First-principles data

Si–H bond-breaking reaction of SiH2(GeH3)–H, a cluster model for SiGe, with HF2⁻(aq), 3 extra explicit H2O, [etchant] = 1 M, associative pathway; DLPNO-CCSD(T)/CBS//B3LYP-D4 plus ωB97M-V/SMD solvation (remark: this method missed its lab check); Gibbs energy change ΔG for forming the prereaction complex from the separated reactants at 25 °C: 31.7 kJ/mol; G(TS1) − G(separated reactants) for Si–F formation at 25 °C: 66.0 kJ/mol; relative Gibbs energy of the intermediate adduct (25 °C, separated reactants taken as zero): 56.8 kJ/mol; ΔG‡ of TS2 (Si–H scission with H transfer, 25 °C) measured from the separated reactants: 81.1 kJ/mol; product-complex free energy at 25 °C, referenced to the free reactants: -49.8 kJ/mol
SiHOCH(CH3)2 adsorbed on Si-terminated C54-TiSi2(111); rev-vdW-DF2; minimum Si(ads)-Si(surf) bond distance: 2.50 Å; smallest bond length between Si of the adsorbate and Ti of the surface: 2.54 Å; C–C bond distance in the adsorbate: 1.52 Å; internal C-O bond length of the adsorbate: 1.44 Å; internal O-Si bond length of the adsorbate: 1.65 Å; internal Si-H bond length of the adsorbate: 1.50 Å
Si dangling bond (back-bonded to two Ge and one O) near the HfO2/SiO2/Si0.75Ge0.25(001) interface with Si0.75Ge0.25 strained to Si, 0.4 Å into the Si0.75Ge0.25 from interface 4, the lower (001) face of Si0.75Ge0.25 against SiO2, total charge 0, reaction: among the atoms of Si• + H2S, a step that breaks Hf-S and forms Si-S and Hf-H; HISS (remark: one path at one site in one model; a more direct path may be much lower; not checked against measurements); E_TS − E(DB⁰) − E(H2S, gas): 0.33 eV
low-density non-crystalline InGaZnO4 (mass density 4.75 g/cm³), 24 Zn atoms, melt-quench model no. 7, without defects; LAK on r2SCAN geometries (remark: such values missed their lab check; a learned potential made the glass); mean absolute ⁶⁷Zn quadrupolar coupling constant C_Q over all sites: 27.4 MHz; average absolute nuclear quadrupole coupling constant (C_Q) of ⁶⁷Zn for the 3 sites with 3-fold oxygen coordination: 51.4 MHz; average absolute nuclear quadrupole coupling constant (C_Q) of ⁶⁷Zn for the 21 sites with 4-fold oxygen coordination: 24.0 MHz